Simulation summary

## Σ19 (116)[1-10] symmetric tilt grain boundary in fcc Al
LAK + Landauer transport results
remark: the same calculation in r2SCAN missed its lab check; a lower structure may exist
resistance–area product (RA): 0.355 fΩ m²
mean electron reflectivity: 33.7 %
areal Landauer conductance: 0.9480 ×10¹⁵ S/m²

## CsCl-type RuAl(110) / MnP-type NiSi(010) junction, stack given from the bottom upwards, 9:4 matched surface cells, coherency strain up to 2%, azimuthal misorientation 9° between successive crystals' close-packed rows
PBEsol + Landauer transport results
remark: the same calculation in r2SCAN missed its lab check on sharp joins of pure metals; an idealized interface; a lower structure may exist
resistance–area product (RA): 2.14 fΩ m²
avg. electron reflectance as seen from the bottom RuAl side: 78.2 %
R̄ (incident from the upper NiSi): 47.8 %
areal Landauer conductance: 0.2941 ×10¹⁵ S/m²

## twin boundary on the (213̄2) plane of hcp Re
r²SCAN + Landauer transport results
remark: this method missed its lab check
resistance–area product (RA): 1.22 fΩ m²
mean electron reflectivity: 58.9 %
areal Landauer conductance: 0.4823 ×10¹⁵ S/m²

## the bcc Mo(110) / 7.5 Cl atoms per nm² / CsCl-type NiAl(110) junction, listed from the bottom up, matched at 9:6 surface cells, strained by up to 2.5%, each crystal's close-packed rows turned from the last one's by 16°
LAK + Landauer transport results
remark: the same calculation in r2SCAN missed its lab check on sharp joins of pure metals; an idealized interface
resistance–area product (RA): 3.28 fΩ m²
average electron reflection coefficient, incident from the bottom Mo: 78.0 %
R̄ (incident from the upper NiAl): 77.5 %
areal Landauer conductance: 0.2371 ×10¹⁵ S/m²

## Σ9 (221)[1-10] symmetric tilt grain boundary in CsCl-type NiAl
PBEsol + Landauer transport results
remark: the same calculation in r2SCAN missed its lab check on pure metals' clean boundaries; a lower structure may exist
resistance–area product (RA): 1.06 fΩ m²
mean electron reflectivity: 53.0 %
areal Landauer conductance: 0.4998 ×10¹⁵ S/m²

## Σ11 (110) twist grain boundary in bcc Mo
PBEsol + Landauer transport results
remark: the same calculation in r2SCAN missed its lab check
resistance–area product (RA): 0.976 fΩ m²
mean electron reflectivity: 53.9 %
areal Landauer conductance: 0.5522 ×10¹⁵ S/m²

## a fault with a vector of about [0.45 -0.41 0.5], which began as the Al-rich antiphase boundary on (2 1 0) with displacement vector 1/2[1 -1 1] in CsCl-type RuAl
r²SCAN + Landauer transport results
remark: this method missed its lab check on pure metals' clean boundaries; it slid to another displacement vector as it relaxed
resistance–area product (RA): 1.98 fΩ m²
mean electron reflectivity: 72.5 %
areal Landauer conductance: 0.3662 ×10¹⁵ S/m²

## the Σ99 (557)[1-10] symmetric tilt grain boundary in fcc Au
LAK + Landauer transport results
remark: the same calculation in r2SCAN missed its lab check; a lower structure may exist; may depend on the cell's size; the boundary changed form in its last relaxation
resistance–area product (RA): 0.183 fΩ m²
mean electron reflectivity: 13.5 %
areal Landauer conductance: 0.7365 ×10¹⁵ S/m²

## fcc Cu [110]-tilt asymmetric GB (0 0 1)/(7̄ 7 2) (78.6°)
r²SCAN + Landauer transport results
remark: this method missed its lab check; a lower structure may exist; may depend on the cell's size
resistance–area product (RA): 0.153 fΩ m²
average electron reflection coefficient, incident from the (0 0 1) grain: 12.9 %
average electron reflection coefficient, incident from the (7̄ 7 2) grain: 16.6 %
areal Landauer conductance: 0.9658 ×10¹⁵ S/m²

## B at 7 atoms per nm² sandwiched between hcp Ru(0001) leads, lower layer first, close-packed rows parallel
LAK + Landauer transport results
remark: the same calculation in r2SCAN missed its lab check on sharp joins of pure metals; an idealized interface
resistance–area product (RA): 0.531 fΩ m²
mean electron reflectivity: 47.6 %
areal Landauer conductance: 0.8954 ×10¹⁵ S/m²

## (11-21) twin boundary in WC-type WC
PBEsol + Landauer transport results
remark: the same calculation in r2SCAN missed its lab check on pure metals' clean boundaries
resistance–area product (RA): 4.39 fΩ m²
mean electron reflectivity: 57.4 %
areal Landauer conductance: 0.1308 ×10¹⁵ S/m²

## asymmetric 53° grain boundary (-3 -15 1)/(-1 -15 3) in C49 ZrSi2
r²SCAN + Landauer transport results
remark: this method missed its lab check on pure metals' clean boundaries; a lower structure may exist
resistance–area product (RA): 5.51 fΩ m²
average electron reflection coefficient, incident from the (3̄ 1̄5 1) grain: 60.2 %
average electron reflection coefficient, incident from the (1̄ 1̄5 3) grain: 62.1 %
areal Landauer conductance: 0.1110 ×10¹⁵ S/m²

## Σ19 (116)[1-10] symmetric tilt grain boundary in bcc W
PBEsol + SOC + Landauer transport results
remark: the same calculation in r2SCAN missed its lab check
resistance–area product (RA): 1.42 fΩ m²
mean electron reflectivity: 53.6 %
areal Landauer conductance: 0.3773 ×10¹⁵ S/m²

## Ti substituting for Si at the asymmetric 82° grain boundary (-1 3 -2)/(-1 0 1) in C54 TiSi2, lowest arrangement found, 2.48 antisite atoms per nm², with a the shortest axis and c the longest
r²SCAN + Landauer transport results
remark: this method missed its lab check on pure metals' clean boundaries
resistance–area product (RA): 1.93 fΩ m²
average electron reflection coefficient, incident from the (1̄ 3 2̄) grain: 54.6 %
average electron reflection coefficient, incident from the (1̄ 0 1) grain: 55.7 %
areal Landauer conductance: 0.2858 ×10¹⁵ S/m²

## Σ51 (117)[1-10] symmetric tilt grain boundary in fcc Rh
PBEsol + Landauer transport results
remark: the same calculation in r2SCAN missed its lab check
resistance–area product (RA): 0.407 fΩ m²
mean electron reflectivity: 49.0 %
areal Landauer conductance: 1.204 ×10¹⁵ S/m²

## hcp Ru(0001) / Al-terminated θ-CuAl2(110) junction, stack given from the bottom upwards, 13:4 matched surface cells, coherency strain up to 0.8%, azimuthal misorientation 14° between successive crystals' close-packed rows
r²SCAN + Landauer transport results
remark: this method missed its lab check on sharp joins of pure metals; an idealized interface; may not be converged
resistance–area product (RA): 1.37 fΩ m²
average electron reflection coefficient, incident from the bottom Ru: 73.4 %
R̄ (incident from the upper CuAl₂): 50.1 %
areal Landauer conductance: 0.4497 ×10¹⁵ S/m²